Computed values

[HISS] SrAu4ZnIn in I-4m2: D(E) averaged from about 0.2 eV below to about 0.2 eV above EF = 0.320 states/eV per atom
[LDA] Sc₃Ga in P6₃/mmc: D(E) averaged from about 0.2 eV below to about 0.2 eV above EF = 1.736 states/eV per atom
[PBEsol] WCo₃Al₂(101) slab in P4/mmm, thickness t = 5.3 Å: D(E) averaged from about 0.2 eV below to about 0.2 eV above EF = 0.919 states/eV per atom
[HSE06] BaPdAg₂In₄(101̄0) slab in R3̄m, thickness t = 5.4 Å: D(E) averaged from about 0.2 eV below to about 0.2 eV above EF = 0.371 states/eV per atom
[HSE06] Sc2CoSiGe in C2/m: D(E) averaged from about 0.2 eV below to about 0.2 eV above EF = 0.430 states/eV per atom
[PBEsol] La₃AuGa₂(110) slab in P4/mmm, thickness t = 5.3 Å: D(E) averaged from about 0.2 eV below to about 0.2 eV above EF = 1.153 states/eV per atom
[HSE03] FePd₅, film, in (010) orientation,, ~11 Å thick, outermost Pd replaced by Ni (remark: doubtful): D(E) averaged from about 0.2 eV below to about 0.2 eV above EF = 0.474 states/eV per atom
[PBEsol] Pt3Cu4 in I4/mmm, (100) surface, 4.1 Å film: D(E) averaged from about 0.2 eV below to about 0.2 eV above EF = 0.880 states/eV per atom
[PBEsol] Rh₂Cu₅(100) slab in C2/c, thickness t = 11.4 Å: D(E) averaged from about 0.2 eV below to about 0.2 eV above EF = 1.143 states/eV per atom
[AM05] NiAgF₂(112̄0) slab in R3̄m, thickness t = 5.8 Å (remark: doubtful): D(E) averaged from about 0.2 eV below to about 0.2 eV above EF = 0.535 states/eV per atom, spin polarisation in the vicinity of the Fermi level = -62.20 %
[PBEsol] RuCoNi in Pmm2: D(E) averaged from about 0.2 eV below to about 0.2 eV above EF = 1.292 states/eV per atom, spin polarisation in the vicinity of the Fermi level = -28.63 %, highest spin magnetic moment among all atomic sites = 1.590 μ_B
[r2SCAN+SOC] Pd₅Sn(110) slab in Cmme, thickness t = 6.8 Å: D(E) averaged from about 0.2 eV below to about 0.2 eV above EF = 0.846 states/eV per atom
[r2SCAN] In₈Se(100) slab in I4/mmm, thickness t = 11.3 Å (remark: doubtful): D(E) averaged from about 0.2 eV below to about 0.2 eV above EF = 0.420 states/eV per atom
[v2-sregTM] CaRuBN(100) slab in P4/nmm, thickness t = 5.4 Å: D(E) averaged from about 0.2 eV below to about 0.2 eV above EF = 0.571 states/eV per atom
[LDA] Ru₃CoNiAl₅ in P4mm: D(E) averaged from about 0.2 eV below to about 0.2 eV above EF = 0.569 states/eV per atom
[BEEF-vdW] Ni5As2 in Ibam, (010) surface, 11.2 Å film: D(E) averaged from about 0.2 eV below to about 0.2 eV above EF = 0.658 states/eV per atom